Calculated properties

* amorphous InGaZnO4 (cooled at 3 K/ps), Zn atom (bonded to 5 O at 1.97 to 2.13 Å), defect-free, quenched sample 4: LAK on r2SCAN geometries (remark: such values missed their lab check; a learned potential made the glass; the sign means little, as η is near 1) quadrupole coupling C_Q of ⁶⁷Zn 14.2 MHz